DFT results

ordered In0.5Al0.5N in Pna2_1, #33 was studied in r²SCAN, where its enthalpy of formation equals -0.85 eV atom⁻¹.
BaSrPtAl in R3m, #160 was studied in r²SCAN+rVV10, where its enthalpy of formation equals -0.65 eV atom⁻¹.
Within r²SCAN+rVV10, Ba2IrSi in R3m, #160 is found to have an enthalpy of formation of -0.53 eV atom⁻¹.
A random alloy of AgIn0.9Al0.1Te2 in I-42d was studied in r²SCAN+rVV10, where its enthalpy of formation equals -0.33 eV atom⁻¹.
A randomly mixed alloy of Cu2CdSn0.333Ge0.667Se4 in I-42m, #121 was studied in r²SCAN, where its enthalpy of formation equals -0.43 eV atom⁻¹.
K4GeSe4 in P-43n, #218 was studied in r²SCAN+rVV10, where its enthalpy of formation equals -1.19 eV atom⁻¹.
TiS in P-6m2, #187 was studied in r²SCAN, where its enthalpy of formation equals -1.65 eV atom⁻¹. When TiS (NiAs type, P63/mmc) is measured, the formation enthalpy is -271.96 kJ/mol (298 K).
NiCu7 in Fm-3m was studied in r²SCAN, where its enthalpy of formation equals 0.01 eV atom⁻¹.
Within r²SCAN, MoN2 in P-6m2, #187 is found to have an enthalpy of formation of -0.40 eV atom⁻¹.
A randomly mixed alloy of (BaxSr1−x)2Nb5O9 (x = 0.25) in P4/mmm, #123 was studied in r²SCAN, where its enthalpy of formation equals -2.80 eV atom⁻¹.
Within r²SCAN, a randomly mixed alloy of BaTixSn1−xO3 (x = 0.762) in Pm-3m, #221 is found to have an enthalpy of formation of -3.18 eV atom⁻¹.
A randomly mixed alloy of VxIr1−xO2 (x = 0.75) in Pmma, #51 was studied in r²SCAN+U (remark: The cell didn't keep the structure that is given, since the atoms of one kind of site moved 0.10 Å together, so its values are those of a distorted form), where its enthalpy of formation equals -2.09 eV atom⁻¹.